formula	symmetry	system	theory	remark	result
RuSi	Pm-3m	under [211] uniaxial tensile stress	r²SCAN	past the first instability in r2SCAN	true tensile stress σ at ε = 7.5% 16.0 GPa; true tensile stress σ at ε = 10% 19.3 GPa; true tensile stress σ at ε = 12.5% 21.3 GPa; true tensile stress σ at ε = 15% 22.4 GPa; true tensile stress σ at ε = 17.5% 23.1 GPa; true tensile stress σ at ε = 20% 23.2 GPa
NbAl3	I4/mmm	tI8 D0₂₂, stretched along [111] under uniaxial stress	r²SCAN	past the first instability in r2SCAN	true tensile stress σ at ε = 15% 23.0 GPa; true tensile stress σ at ε = 17.5% 23.5 GPa; true tensile stress σ at ε = 20% 23.6 GPa; true tensile stress σ at ε = 22.5% 23.5 GPa; true tensile stress σ at ε = 25% 23.5 GPa; true tensile stress σ at ε = 27.5% 23.1 GPa